According to GFN1-xTB (tight binding), fcc tungsten (remark: doubtful: the cell is unstable against strain in DFT) has a bulk modulus of 286 GPa. Measurements on W (Im-3m) find a bulk modulus of 323.2 GPa (300 K).
At the vdW-DF-cx level, antifluorite magnesium germanide shows a bulk modulus of 52 GPa. When it is measured, the bulk modulus is 54.6 GPa (Voigt average from measured stiffnesses).
At the GGA-PBE level, titanium platinum silicide (TiPtSi) (F-43m) (using the TiNiSi cell parameters) shows a bulk modulus of 333 GPa.
At the GGA-PBEsol level, CsGeI$_{3}$ (cesium germanium triiodide) (R3m) shows a bulk modulus of 17 GPa.
According to PET-OMat-S (machine-learned potential), ZrWGe$_{2}$Si$_{2}$ (C2) has a bulk modulus of 148 GPa.
At the SevenNet-0 (machine-learned potential) level, BaNi$_{2}$GeAs (C2/m) shows a bulk modulus of 60 GPa.
According to SevenNet-0 (machine-learned potential), BaTiO$_{3}$ (BTO) (Cmcm) (at 4 GPa) has a bulk modulus of 154 GPa. When BaTiO3 (tetragonal, P4mm) at ambient pressure is measured, the bulk modulus is 162.8 GPa (single crystal, 298 K, Reuss value from single-crystal elastic constants).
At the PET-MAD-S 1.6 (machine-learned potential) level, ordered In$_{0.5}$Ga$_{0.5}$S (P4/mmm) shows a bulk modulus of 62 GPa.